DFT results

Formula & Space group & System & Theory & Result \\
\hline
NbW$_2$TiSi$_4$ & Pmm2 & -1% uniaxial strain along [010] & rev-vdW-DF2 & near-Fermi-level density of states (DOS, window half-width ≈ 0.2 eV) 0.513 states/eV per atom; ΔE vs. the undeformed cell 0.751 meV per atom; uniaxial tensile stress (negative in compression) -1.239 GPa \\
Cr4CN3 & Pm-3m & at 7.5 GPa & PBEsol & near-Fermi-level density of states (DOS, window half-width ≈ 0.2 eV) 0.795 states/eV per atom; DOS spin polarization near E$_F$ 27.57 %; Hill shear modulus 141.1 GPa; Young's modulus (Voigt–Reuss–Hill average) 370.9 GPa; elastic stiffness constant C$_{11}$ 656.8 GPa; elastic stiffness constant C$_{12}$ 170.5 GPa \\